DFT results

Task: estimate the HSE06+D3 result for trigonal B2 C8 Hg1 N8 [P-3m1] (-1.5% biaxial strain in the (0001) plane).
Answer: out-of-plane strain ε_⊥ for the (0001) orientation 1.244 %

Task: estimate the AK13 result for monoclinic Cl1 Na1 O2 [C2/c].
Answer: average ε_∞ 2.229 and long-wavelength refractive index n_∞ averaged over polarisation directions 1.493

Q: What does DFT (r2SCAN) give for monoclinic B4 Lu1 Y3 [Cm]?
A: The D(E) averaged from about 0.4 eV below to about 0.4 eV above E_F is 0.592 states/eV per atom, the maximum phonon frequency at Γ (simulation cell) is 936.5 cm-1 and the alloy formation enthalpy from the Cmcm parent compounds YB and LuB is 4.074 meV/atom.

Q: What does DFT (r2SCAN) give for monoclinic Bi1 In1 S3 [P2_1/m] (+1.6% biaxial strain in the (010) plane)?
A: The lowest optical phonon frequency at Γ (imaginary shown as negative) is 41.24 cm-1, the average ε_∞ is 8.445 and the long-wavelength refractive index n_∞ averaged over polarisation directions is 2.906.

Task: estimate the DFT (r2SCAN) result for Mg5S4Te [I-4m2].
Answer: formation energy from the elements -1.51 eV per atom

Q: What does HSE06+D3 give for tetragonal CHN [I4mm] (at 1.5 GPa)?
A: The atomic volume is 11.8 Å³ per atom.

Q: What does EAM (force field) give for monoclinic Au1 Pt4 [C2/m]?
A: The atomic volume is 15.5 Å³ per atom.

Task: estimate the DFT (r2SCAN) result for rhombohedral Al2 Ga1 In2 Sb5 [R3m] (at 0.5 GPa).
Answer: cell length a 4.452 Å, unit-cell parameter c 54.63 Å, calculated density 5.110 g/cm3, nearest-neighbor distance averaged over all atoms 2.700 Å, d_min(Ga–first shell) 2.657 Å and longest center-to-vertex distance in the Ga coordination polyhedron 2.704 Å